Computed values

Formula & Symmetry & Case & Theory & Remark & e²qQ/h of ⁷³Ge [MHz] & Quadrupole asymmetry parameter & Voronoi spin population of the atom [electrons] & Local s-channel spin population (PAW-sphere projection) [electrons] & Local p-channel spin population (PAW-sphere projection) [electrons] & d-orbital spin population in the atom's PAW sphere [electrons] \\
\hline
α-quartz germanium dioxide & P3121 & F-Si pair (F(O)–Si(Ge)), charge 0, spin 1/2, about C1 symmetry, nucleus: Ge with 3 O at 1.77 to 1.78 Å, with the most spin & HSE & this charge is never the stable one & -9.04 & 0.77 & 0.502 & 0.215 & 0.161 & 0.007 \\